beta-Ti3Au [Pm-3n], Hf substituting for Au, 1 in 8 / HSE / near-Fermi-level density of states (DOS, window half-width ≈ 0.4 eV): 0.733 states/eV per atom
IrPt2Al4 [C2/m] / optB88-vdW / near-Fermi-level density of states (DOS, window half-width ≈ 0.4 eV): 0.144 states/eV per atom
Ba2PtNi [R3m], neutral H interstitial (H_i), 28 atoms/cell / r²SCAN / near-Fermi-level density of states (DOS, window half-width ≈ 0.4 eV): 0.693 states/eV per atom / spin polarization around the Fermi energy: -6.88 % / largest local spin magnetic moment μ_spin: 0.457 μB
Zr2TiTe6, sheet / GGA-PBEsol (remark: doubtful) / near-Fermi-level density of states (DOS, window half-width ≈ 0.4 eV): 0.389 states/eV per atom
RuRh7 [Fm-3m], neutral O interstitial (O_i), 32 atoms/cell / r²SCAN / near-Fermi-level density of states (DOS, window half-width ≈ 0.4 eV): 1.221 states/eV per atom
Co3Al3Si [R-3m], As at the Si position (AsSi), 1 in every 4 substituted / v2-sregTM / near-Fermi-level density of states (DOS, window half-width ≈ 0.4 eV): 0.443 states/eV per atom / spin polarization around the Fermi energy: 8.10 % / largest local spin magnetic moment μ_spin: 0.483 μB
ordered Hf2TiSi0.5Ge1.5 [Cm] / GGA-PBEsol / near-Fermi-level density of states (DOS, window half-width ≈ 0.4 eV): 0.659 states/eV per atom / Hf2TiSi2–Hf2TiGe2 mixing energy (C2/m endmembers as reference): -11.28 meV per atom
RhAuSn2 [P-3m1] / r2SCAN+rVV10 / near-Fermi-level density of states (DOS, window half-width ≈ 0.4 eV): 0.432 states/eV per atom
U3O8 [P-31m] / vdW-DF-cx+U+SOC (remark: doubtful) / near-Fermi-level density of states (DOS, window half-width ≈ 0.4 eV): 0.307 states/eV per atom
YPd2Sn [P6_3/mmc] / r²SCAN / near-Fermi-level density of states (DOS, window half-width ≈ 0.4 eV): 0.462 states/eV per atom
Mg4La2AuAg [Amm2] / HSE12s / near-Fermi-level density of states (DOS, window half-width ≈ 0.4 eV): 0.532 states/eV per atom
ordered NbW0.25Mo0.75 [P4/mmm], Cr at the Mo position (CrMo) (site 1 of 2), 1 in every 12 substituted / HISS / near-Fermi-level density of states (DOS, window half-width ≈ 0.4 eV): 0.647 states/eV per atom
Hf3S2SeTe3 [Cm], neutral Te-on-S antisite defect (TeS) (site 2 of 2), 27 atoms/cell / rVV10 / near-Fermi-level density of states (DOS, window half-width ≈ 0.4 eV): 0.209 states/eV per atom
CaPtGa5 [P4/mmm] / GGA-PBEsol / near-Fermi-level density of states (DOS, window half-width ≈ 0.4 eV): 0.297 states/eV per atom
η-carbide-type Ti3Cu3O / GGA-PBEsol / near-Fermi-level density of states (DOS, window half-width ≈ 0.4 eV): 0.885 states/eV per atom
Zr4C3O [Cmmm], P at the O position (PO), 1 in every 4 substituted / vdW-DF3-opt2 / near-Fermi-level density of states (DOS, window half-width ≈ 0.4 eV): 0.261 states/eV per atom